Sc4GeS2 (P21/m), Pb substituting for Ge, 1 in 4 | r2SCAN | substitution energy 0.86 eV
TaZr2TiSe8 (C2/m), neutral Se-site vacancy (site 4 of 4), 24-atom cell | GFN1-xTB (tight binding) (remark: doubtful: it relaxed to a cell whose proportions differ from the given one's by over 8%) | density of states within about 0.4 eV of the Fermi level 1.236 states/eV per atom
In4ZrSc5 (P4/mmm) | MACE-MPA-0 (machine-learned potential) (remark: doubtful: it relaxed to a cell whose proportions differ from the given one's by over 8%) | elastic constant C44 58.31 GPa | Poisson's ratio (Hill average) 0.266 | longitudinal speed of sound in a polycrystal 4.472 km/s | transverse speed of sound in a polycrystal 2.526 km/s | elastic Debye temperature 294.5 K
NiPtFe2 (R-3m) | r2SCAN | lowest optical phonon at the zone centre (negative if imaginary) 57.06 cm⁻¹
Tl2SeCl2Br4 (101) (I4/m), 5.8 Å film | PBEsol | mean distance to the nearest neighbour 2.642 Å | distance between the film's outermost nuclei 3.100 Å | shortest distance between two atoms 2.405 Å
Al4Ni2RhRu (P4/mmm), Co incorporated on the Ru sublattice, 1 in 4 | PBEsol | density of states within about 0.4 eV of the Fermi level 0.479 states/eV per atom | spin polarisation near the Fermi level -0.11 % | largest spin moment on one atom 0.569 μB
Cd2SeTe (P3m1), Zn incorporated on the Cd sublattice (next to 1 Se and 3 Te), 1 in 16 | BLYP (remark: doubtful: it includes the strain energy of another functional's geometry) | substitution energy -0.03 eV
SnPb2S3 (Imm2) | HSE06 | formation energy -0.50 eV per atom